DFT results

La5Sn2O12 [C2/m] by r2SCAN → formation energy from the elements -3.0 eV per atom
CaAuxCu1−xIn2 (x = 0.5) [Cmcm], random substitutional alloy by r2SCAN → formation energy from the elements -0.5 eV per atom
ZnxMn1−xSe (x = 0.75) [F-43m], random substitutional alloy by r2SCAN → formation energy from the elements -0.9 eV per atom
Bi2FeSbO8 [Cmmm] by r2SCAN → formation energy from the elements -1.3 eV per atom